DFT results

Fe2O(PO4) (I41/amd) was studied in r²SCAN+U, where its formation energy equals -2.07 eV/atom.
Na3MoO4F (Pnma) was studied in r²SCAN+rVV10, where its bulk modulus equals 42 GPa.